| Crystal | Space group | Method | Hole mass (harmonic mean over directions) [m_e] | Shear modulus (Hill average) [GPa] | Young's modulus (Hill average) [GPa] | Poisson's ratio (Hill average) |
|---|---|---|---|---|---|---|
| BBrClI | P21/m, No. 11 | rVV10 | 2.122 | 3.58 | 9.48 | 0.326 |